Calculated properties

[HSE06] intermetallic AgPt (space group P4/mmm), 1 + 1 superlattice: DOS within ~0.4 eV of EF = 0.385 states/eV per atom